Computed values

crystal & symmetry & functional & cell volume per atom [Å³ per atom] \\
\hline
LiTiPtAl & #216 & MACE-MPA-0 (machine-learned potential) & 14.5 \\